{"compound": "Si segregated at the Σ3 (111)[1-10] symmetric tilt grain boundary in fcc Cu", "system": "solute concentration at the boundary of 1 atom/0.66 nm²", "method": "r²SCAN", "remark": "this method missed its lab check", "solute binding energy at the most stable site relative to a substitutional site in bulk Cu, negative if bound [eV]": -0.02}